Computed values

Formula	Symmetry	Functional	Result
tetragonal CuMn2InTe4	I-42m, tetragonal	MS-PBEl	calculated electronic band gap 1.14 eV
hexagonal CeZnMg	P63/mmc, hexagonal	SevenNet-l3i5 (machine-learned potential)	c44 21.39 GPa; ν_H 0.252; longitudinal wave velocity of the polycrystalline aggregate 3.655 km s⁻¹; polycrystalline transverse sound velocity 2.104 km s⁻¹; Debye temperature from elastic constants 245.5 K